Simulation summary

1. trigonal LuH₃, neutral O in an interstitial position (Oᵢ), 24-atom simulation cell, H-rich chemical potentials: PBEsol formation energy -2.98 eV
2. SrLaAuIn (F4̄3m, cubic), neutral Sr vacancy (V_Sr), supercell size: 32 atoms, reference: pure elements: PET-OMAD-S (machine-learned potential) formation energy 1.93 eV
3. Mg2MnRh3 (P4/mmm), neutral Mg vacancy, 24-atom cell, from the pure elements: PET-OMat-S (machine-learned potential) formation energy 3.02 eV
4. KP2BiSe6 (P21), neutral Se vacancy (site 6 of 6), 40-atom cell, from the pure elements: LDA (remark: doubtful: it includes the strain energy of another functional's geometry) formation energy 0.95 eV
5. Hf8C5N3 (R-3m), neutral C vacancy (site 2 of 3), 32-atom cell, from the pure elements: PBEsol formation energy 1.69 eV
6. Ni₄AuAl₃ (P4/mmm, tetragonal), neutral Au vacancy (V_Au), supercell size: 32 atoms, reference: pure elements: LDA (remark: doubtful: it includes the strain energy of another functional's geometry) formation energy 2.23 eV
7. NbPd₁₄Ag (P4/mmm, tetragonal), neutral Pd vacancy (V_Pd) (site 3 of 5), supercell size: 32 atoms, reference: pure elements: PET-MAD-S 1.6 (machine-learned potential) formation energy 1.63 eV
8. La₂PTe (R3̄m, rhombohedral), neutral P vacancy (V_P), supercell size: 28 atoms, reference: pure elements: HSE06 (remark: doubtful: it includes the strain energy of another functional's geometry) formation energy 4.29 eV